rev-vdW-DF2 gives an ordered monolayer of the carboxylic acid C7H5F9O2 (R-COOH → RCOO* + H*, R = 1H,1H,2H,2H-perfluorohexyl, H* on a surface anion) on clean (101) facet of anatase-phase TiO$_{2}$ (packing density 3.45 molecules/nm², 2 per supercell) (remark: this kind of calculation missed its lab check; such tilts were far too large) an average angle between the molecular tails and the surface normal of 34.5 deg.
rev-vdW-DF2 predicts that an ordered monolayer of the phosphonic acid C4H11O3P (R-PO(OH)2 → RPO3H* + ½ H2, R = butyl) on clean Pd(111) (packing density 4.36 molecules/nm², 2 per supercell) (remark: this kind of calculation missed its lab check; r2SCAN+rVV10's magnetism here may be an artefact; such tilts were far too large) has an average angle between the molecular tails and the surface normal of 41.5 deg.
rev-vdW-DF2 gives an ordered monolayer of the alcohol C10H5F17O (R-OH → RO* + H*, R = 1H,1H,2H,2H-perfluorodecyl, H* on a surface anion) on bare ZnO(10$\bar{1}$0) in the wurtzite structure (packing density 2.39 molecules/nm², 2 per supercell) (remark: this kind of calculation missed its lab check; such tilts were far too large; protons moved, so the layer isn't quite the equation's product) an average angle between the molecular tails and the surface normal of 54.5 deg.
rev-vdW-DF2 predicts that an ordered monolayer of the sulfonic acid C8H18O3S (R-SO3H → RSO3* + ½ H2, R = octyl) on clean RuAl(110) surface (packing density 3.19 molecules/nm², 2 per supercell) (remark: this kind of calculation missed its lab check; r2SCAN+rVV10's magnetism here may be an artefact; such tilts were far too large) has an average angle between the molecular tails and the surface normal of 57 deg.
rev-vdW-DF2 gives an ordered monolayer of the alkene C6H12 (C-H* + R-CH=CH2 → C-CH2CH2R*, R = butyl) on diamond(111):H at full coverage (one H per topmost C atom) (packing density 5.21 molecules/nm², 2 per supercell) (remark: this kind of calculation missed its lab check; such tilts were far too large) an average angle between the molecular tails and the surface normal of 13.5 deg.
rev-vdW-DF2 predicts that an ordered monolayer of the carboxylic acid C7H6O2 (R-COOH → RCOO* + H*, R = phenyl, H* on a surface anion) on bare MgO(100) (3.79 molecules per nm², 2 per cell) (remark: this kind of calculation missed its lab check; such tilts were far too large) has an average angle between the molecular tails and the surface normal of 13 deg.
rev-vdW-DF2 gives an ordered monolayer of the carboxylic acid C12H24O2 (R-COOH → RCOO* + ½ H2, R = undecyl) on bare Ta(110) (3.72 molecules per nm², 2 per cell) (remark: this kind of calculation missed its lab check; such tilts were far too large; a carboxylate has bent over, and binds through its carbon too) an average angle between the molecular tails and the surface normal of 50 deg.
rev-vdW-DF2 predicts that an ordered monolayer of the carboxylic acid C13H26O2 (R-COOH → RCOO* + H*, R = dodecyl, H* on a surface anion) on pristine (110) surface of rutile GeO$_{2}$ (packing density 4.2 molecules/nm², 3 per supercell) (remark: this kind of calculation missed its lab check; sensitive to the slab's thickness; such tilts were far too large; protons moved, so the layer isn't quite the equation's product) has an average angle between the molecular tails and the surface normal of 45.7 deg.
rev-vdW-DF2 gives an ordered monolayer of the amine C8H19N (R-NH2 → RNH2*, R = octyl) on bare CoSi2(111), ending in a Si-Co-Si trilayer (packing density 3.28 molecules/nm², 2 per supercell) (remark: this kind of calculation missed its lab check; such tilts were far too large) an average angle between the molecular tails and the surface normal of 53 deg.
rev-vdW-DF2 predicts that an ordered monolayer of the carboxylic acid C7H5F9O2 (R-COOH → RCOO* + ½ H2, R = 1H,1H,2H,2H-perfluorohexyl) on bare NiAl(110) (3.46 molecules per nm², 2 per cell) (remark: this kind of calculation missed its lab check; such tilts were far too large) has an average angle between the molecular tails and the surface normal of 40 deg.
rev-vdW-DF2 gives an ordered monolayer of the amine C18H39N (R-NH2 → RNH2*, R = octadecyl) on bare β-Ga$_{2}$O$_{3}$(010) (packing density 4.37 molecules/nm², 3 per supercell) (remark: this kind of calculation missed its lab check; such tilts were far too large; includes a rearrangement of the surface) an average angle between the molecular tails and the surface normal of 40 deg.
rev-vdW-DF2 gives an ordered monolayer of the alkene C20H40 (Si-H* + R-CH=CH2 → Si-CH2CH2R*, R = octadecyl) on hydrogen-terminated silicon (110) surface with a single hydrogen atom on every outermost silicon atom (packing density 3.19 molecules/nm², 2 per supercell) (remark: this kind of calculation missed its lab check; such tilts were far too large) an average angle between the molecular tails and the surface normal of 55.5 deg.
rev-vdW-DF2 predicts that an ordered monolayer of the carboxylic acid C19H38O2 (R-COOH → RCOO* + ½ H2, R = octadecyl) on bare θ-TaN(0001), ending in Ta (3.84 molecules per nm², 2 per cell) (remark: this kind of calculation missed its lab check; such tilts were far too large; a carboxylate has bent over, and binds through its carbon too; a packing with broken molecules is lower, so the layer may not last) has an average angle between the molecular tails and the surface normal of 47 deg.
rev-vdW-DF2 predicts that an ordered monolayer of the carboxylic acid C5H10O2 (R-COOH → RCOO* + H*, R = butyl, H* on a surface anion) on pristine (110) surface of rutile SnO$_{2}$ (packing density 4.66 molecules/nm², 2 per supercell) (remark: this kind of calculation missed its lab check; sensitive to the slab's thickness; such tilts were far too large; not every molecule is bonded to the surface; protons moved, so the layer isn't quite the equation's product) has an average angle between the molecular tails and the surface normal of 46 deg.